Simulation summary

Rh2Hf2AsP (space group P-4m2, No. 115) / optB88-vdW / B0: 157 GPa
ZnCd3Sc2Mg2 (space group P-4m2, No. 115) / PET-OMat-S (machine-learned potential) / B0: 57 GPa
Au2HfYGe2 (space group P-3m1, No. 164) / MACE-MPA-0 (machine-learned potential) / B0: 99 GPa
InAl2Co3Ir3Sc3 (space group Imm2, No. 44) / PET-OMat-S (machine-learned potential) / B0: 163 GPa